| crystal | space group | system | functional | result |
|---|---|---|---|---|
| cubic Ir | Fm-3m | randomly distributed Ti_Ir substitutional defects, concentration of 2.9 per 100 host sites | GGA-PBEsol | minimum interatomic distance r_min for Ti-Ti pairs 2.84 Å; shortest Ti–Ir distance 2.62 Å; minimum interatomic distance r_min for Ir-Ir pairs 2.66 Å |
| hexagonal Ru | P63/mmc | randomly distributed Ti_Ru substitutional defects, concentration of 3.1 per 100 host sites | GGA-PBEsol | minimum interatomic distance r_min for Ti-Ti pairs 2.75 Å; shortest Ti–Ru distance 2.57 Å; minimum interatomic distance r_min for Ru-Ru pairs 2.57 Å |